DFT results

RuTlOCl4 [C2/m], sheet, 1 layer; HSE06 (remark: doubtful: it includes the strain energy of another functional's geometry); formation enthalpy -0.71 eV per atom